[r2SCAN ΔSCF on r2SCAN+rVV10 geometries] OH-terminated m-HfO2(-111) (terminal OH: 2.3 nm⁻², bridging OH: 2.3 nm⁻²), S atom (bonded to H and C, and to Hf of the surface; donating an H bond to O) of intact adsorbed PhSH, coverage 0.76 per nm² (remark: not checked against measurements): core-level S 2p3/2 binding-energy shift (relative to S bonded to H and C in gaseous PhSH) = -1.08 eV, initial-state part of the S 2p3/2 shift (relative to S bonded to H and C in gaseous PhSH) = 0.36 eV, final-state (screening) part of the S 2p3/2 shift (relative to S bonded to H and C in gaseous PhSH) = -1.44 eV
[HSE06 ΔSCF on r2SCAN+rVV10 geometries] dimerized Si(100) (2×1) fully covered by OH/H pairs, one per dimer, with the OH groups in line along one side of the row, S atom (bonded to 2 Si of the surface) of adsorbed atomic S, coverage 0.85 per nm² (remark: not checked against measurements; a bond of the surface opens): S 2p3/2 binding energy shift relative to S bonded to 2 H in gas-phase H2S = -3.94 eV